First-principles data

t-hafnium oxide, neutral missing hafnium atom, in-plane strain: +2.25% biaxial, plane: (001), cell size: 24 atoms, μ_Hf at the Hf-rich limit | SevenNet-0 (machine-learned potential) | E_form 15.48 eV
ordered HgSe0.5Te0.5 (P3m1), neutral selenium on the mercury site (next to 1 Se and 3 Te), 36-atom supercell, elemental reference states | vdW-DF (remark: doubtful: it includes the strain energy of another functional's geometry) | E_form 1.56 eV
BaAu2 (P6/mmm), neutral Ba vacancy, 36-atom cell, Ba-rich | PET-MAD-S 1.6 (machine-learned potential) | E_form 3.82 eV
zinc blende Si0.5Ge0.5, neutral germanium self-interstitial, supercell of 32 atoms, under silicon-rich conditions | PW91 (remark: doubtful) | E_form 3.74 eV
Re3MoO12 (P4/mmm), neutral rhenium self-interstitial, 32-atom supercell, elemental reference states | AM05 (remark: doubtful: it includes the strain energy of another functional's geometry) | E_form 3.60 eV
Sr2HfSnO6 (C2/m), neutral Sr vacancy, 30-atom cell, from the pure elements | DFT-LDA | E_form 9.74 eV
InGaAlSb3 (P3m1), neutral missing indium atom, 24-atom supercell, elemental reference states | rev-vdW-DF2 (remark: doubtful: it includes the strain energy of another functional's geometry) | E_form 1.09 eV
LiPSe2 (Cc), neutral missing selenium atom (2-fold site), +2.4% biaxial strain in the (100) plane of the ordered structure, 32-atom supercell, referenced to the pure elements | PBEsol+D3(BJ) (remark: doubtful: it includes the strain energy of another functional's geometry) | E_form 1.68 eV
MoReS2Te2 (Imm2), neutral Mo vacancy, 24-atom cell, from the pure elements | r2SCAN meta-GGA | E_form 2.86 eV
Bi2Sb4Te9, neutral missing tellurium atom (site 8 of 9) in a sheet, 30-atom supercell, elemental reference states | PBE+D3(BJ) (remark: doubtful: it includes the strain energy of another functional's geometry) | E_form 1.53 eV
HfZrCN (R-3m), neutral C-on-N antisite (next to 6 Hf), 32-atom cell, from the pure elements | PET-MAD-S 1.6 (machine-learned potential) | E_form 1.78 eV
ordered Ga0.75Al0.25P (P3m1), neutral aluminum on the gallium site (site 3 of 3), 32-atom supercell, elemental reference states | MACE-MPA-0 (machine-learned potential) | E_form -0.39 eV
half-Heusler yttrium platinum bismuthide, neutral bismuth self-interstitial, 24-atom supercell, elemental reference states | PET-OMat-S+D3(BJ) (machine-learned potential) | E_form 3.56 eV
Al3NPSb (Cm), neutral phosphorus self-interstitial, 36-atom supercell, elemental reference states | MACE-MPA-0 (machine-learned potential) (remark: doubtful: it relaxed to a cell whose proportions differ from the given one's by over 8%) | E_form 1.61 eV
Sc2GaN3 (P-3m1), neutral N vacancy (next to 3 Ga and 3 Sc), under -0.5% of biaxial strain in the (0001) plane ({111} on the underlying cubic axes), 24-atom cell, from the pure elements | GGA-PBEsol | E_form 2.68 eV
indium monotelluride (Fm-3m), neutral interstitial oxygen atom, supercell of 32 atoms, under indium-rich conditions | MACE-MPA-0 (machine-learned potential) | E_form -0.98 eV